Formula  Functional  Remark  Energy difference E(surface bonds broken) − E(lowest intact form) [eV]
supported Ni_4 cluster on a single layer of MoTe2  r2SCAN+rVV10  this method missed its lab check; reactions weren't searched for, so a lower one may exist  -0.69
a 4-atom Ta cluster on monolayer MoSe2  r2SCAN+rVV10  this method missed its lab check; reactions weren't searched for, so a lower one may exist  -3.75
Pd_5 on TiN(111):F, with F in all sites of the next N layer  r2SCAN+rVV10  an idealized termination; this method missed its lab check; reactions weren't searched for, so a lower one may exist  -0.60
Mn3 cluster on Ti(0001)  DFT (PBEsol)  the slab's magnetism may be an artefact; the same calculation in r2SCAN+rVV10 missed its lab check; reactions weren't searched for, so a lower one may exist  -0.25